Computed values

tetragonal Sb₂S₂Te (#139) (pressure: 6 GPa) was studied in TPSS (remark: doubtful), where its density of electronic states g(E) within roughly 0.2 eV on either side of the Fermi level equals 0.107 states/eV per atom.